Calculated properties

Formula & Symmetry & System & Method & Remark & Result \\
\hline
NiCoFe$_5$Mn & Immm, orthorhombic & (001) biaxial strain, ε = -1.5% & DFT (r2SCAN) & - & density of states within about 0.2 eV of the Fermi level 0.585 states/eV per atom; spin polarisation near the Fermi level -41.81 %; largest spin moment on one atom 2.792 μB \\
Pd$_6$CoFe & P4/mmm, tetragonal & (001) biaxial strain, ε = -0.75% & HSE03 & - & density of states within about 0.2 eV of the Fermi level 0.490 states/eV per atom; spin polarisation near the Fermi level -55.40 %; largest spin moment on one atom 3.792 μB \\
CaRuPb2O6 & R-3 & +3% uniaxial strain along [1-100] & DFT (r2SCAN) & - & density of states within about 0.2 eV of the Fermi level 0.206 states/eV per atom; spin polarisation near the Fermi level 98.33 %; largest spin moment on one atom 1.329 μB; energy relative to the unstrained cell 3.984 meV/atom; uniaxial stress, positive in tension 3.014 GPa \\
MoZrCN & R3m, rhombohedral & - & DFT (r2SCAN) & - & density of states within about 0.2 eV of the Fermi level 0.368 states/eV per atom; mean Fermi velocity 5.018 10⁵ m/s \\
Mo$_3$Ta & Immm, orthorhombic & under uniaxial strain of -2% in the [001] direction & optB88-vdW & - & density of states within about 0.2 eV of the Fermi level 0.492 states/eV per atom; mean Fermi velocity 7.504 10⁵ m/s \\
Ta2Cr3Ru & R-3m & - & LAK & - & density of states within about 0.2 eV of the Fermi level 1.252 states/eV per atom \\
Pb$_2$IrCa & Cmcm, orthorhombic & under biaxial strain of +2% in the (001) plane, other dimensions fixed & vdW-DF-cx & - & density of states within about 0.2 eV of the Fermi level 0.538 states/eV per atom \\
Ta2Co & I4/mcm & - & DFT (PBEsol) & doubtful: the average over energy may be far from the value at the Fermi level itself, and can even change the other way & density of states within about 0.2 eV of the Fermi level 0.821 states/eV per atom \\